First-principles data

ZnO(0001) (wurtzite, hydroxylated, 5.6 bridging OH/nm²), surface Zn atom (bonded to 3 O, and to N of the adsorbate; 1.3 Å below the adsorbate-free surface's top heavy atom) beside reacted trisilylamine (split into H8NSi3 (on O and Zn) and H (on Zn)), areal coverage of 0.92 per square nanometer / r²SCAN ΔSCF on r²SCAN+rVV10 geometries (remark: its lab check passed, but had no case like this; the slab has an unscreened polarization field; other products may be lower) / relaxation contribution to the Zn 2p3/2 chemical shift with respect to the substrate peak: 0.00 eV